First-principles data

cubic boron nitride, Mg<sub>B</sub>, defect charge +1, total spin 1, approximate point group C3v; PBEsol on HSE06 geometries (remark: probably depends on the cell's size); net spin on all the B atoms 0.09 electrons; net spin on all the Mg atoms 0.04 electrons; net spin on all the N atoms 1.88 electrons
4H-SiC in P63mc, B on C's site next to Be on Si's site, 4H polytype, charge 0, spin 1/2, on the hexagonal site of Si and the quasi-cubic site of C, about Cs symmetry; HSE (remark: this charge is never the stable one; probably depends on the cell's size); net spin on all the B atoms 0.14 electrons; net spin on all the Be atoms 0.01 electrons; net spin on all the C atoms 0.77 electrons; net spin on all the Si atoms 0.08 electrons
diamond cubic silicon, B<sub>Si</sub>–Te<sub>Si</sub> complex, net charge 0, electron spin 1/2, roughly Cs local symmetry; DD-PBE0 on HSE06 geometries (remark: the cell is far too small for this state; sensitive to the k-mesh); net spin on all the B atoms 0.05 electrons; net spin on all the Si atoms 0.94 electrons; net spin on all the Te atoms 0.02 electrons